| Formula | Space group | Method | Diffusion Monte Carlo correction to the cohesive energy [eV atom⁻¹] |
|---|---|---|---|
| B7 Mg1 | Imma | diffusion Monte Carlo on cohesion (with LDA's fixed nodes, against r2SCAN) | -0.19 |